According to r2SCAN+rVV10, tricarbonyl(trimethylenemethane)ruthenium adsorbed on a full inhibitor layer of pentanenitrile (bound by BuCN → C5H8N* + ½ H2; 2.8 per nm²), less one molecule per cell, on bare TiN(100) (1.78 nm² cell) has a closest O···Ti contact, O of the molecule to Ti of the surface of 2.15 Å, a closest C···Ti contact, C of the molecule to Ti of the surface of 2.16 Å, a vertical distance of the precursor's Ru above the undisturbed layer's highest heavy atom of -1.5 Å and a Q_Bader(adsorbate) of -1.11 e.